When the insertion TiBr₄(g) + GeH₂(g) → Ti(GeH₂Br)Br₃(g) is calculated with CCSD(T)//ωB97X-D3(BJ) (remark: the same calculation in ωB97M-V missed its lab check on activation energies; its basis overbinds saddles with such heavy atoms, so the barrier is probably too low), the ΔH‡ (298 K, singlet path, vs. separated reactants) is -26.9 kJ mol⁻¹.

When the gas-phase ligand exchange Ti(N(CH3)2)3Cp + SiH2Cl2 → Ti(N(CH3)2)2CpCl + SiH2ClN(CH3)2 is calculated with PW6B95-D3(BJ)//ωB97X-D3(BJ) (remark: not checked against measurements), the ΔH‡ (298 K, singlet path, vs. separated reactants) is 10.4 kJ mol⁻¹.

We ran r2SCAN-D4//ωB97X-D3(BJ) on the gas-phase oxidative addition Rh(hfac)(CO) + N2H4 → Rh(hfac)(NH2)2(CO) (hfac: hexafluoroacetylacetonate) (remark: the same calculation in ωB97M-V missed its lab check on activation energies; spin-contaminated) and found that its ΔH‡ (298 K, singlet path, vs. separated reactants) is -29.8 kJ mol⁻¹.

When the homogeneous gas-phase protolytic reaction between Sn(CH₃O)₂Cl₂ and CH₃OH producing Sn(CH₃O)₃Cl and HCl is calculated with CCSD(T)//ωB97X-D3(BJ) (remark: the same calculation in ωB97M-V missed its lab check on activation energies; the saddle lies below the separated products; its basis overbinds saddles with such heavy atoms, so the barrier is probably too low), the ΔH‡ (298 K, singlet path, vs. separated reactants) is 37.0 kJ mol⁻¹.

When the homogeneous gas-phase protolytic reaction between Rh(CH₂CHCH₂)₃ and CH₃SH producing Rh(CH₂CHCH₂)₂(CH₃S) and CH₃CHCH₂ is calculated with ωB97M-V//ωB97X-D3(BJ) (remark: this method missed its lab check on activation energies), the ΔH‡ (298 K, singlet path, vs. separated reactants) is 28.6 kJ mol⁻¹.

When the gas-phase abstraction Sn(CH3)4 + CF3 → Sn(CH2)(CH3)3 + CHF3 is calculated with PBE0-D3(BJ)//ωB97X-D3(BJ) (remark: the same calculation in ωB97M-V missed its lab check on activation energies), the doublet TS enthalpy relative to isolated reactants (T = 298 K) is 25.2 kJ mol⁻¹.

When the homogeneous gas-phase protolytic reaction between Ti(NH₂)I₃ and NH₃ producing Ti(NH₂)₂I₂ and HI is calculated with PBE0-D3(BJ)//ωB97X-D3(BJ) (remark: the same calculation in ωB97M-V missed its lab check on activation energies; the saddle lies below the separated products), the ΔH‡ (298 K, singlet path, vs. separated reactants) is 37.4 kJ mol⁻¹.

When the homogeneous gas-phase protolytic reaction between WH₂(O)F₂ and H₂ producing WH₃(O)F and HF is calculated with PW6B95-D3(BJ)//ωB97X-D3(BJ) (ωB97X-V for some structures) (remark: the same calculation in ωB97M-V missed its lab check on activation energies), the ΔH‡ (298 K, singlet path, vs. separated reactants) is 112.0 kJ mol⁻¹.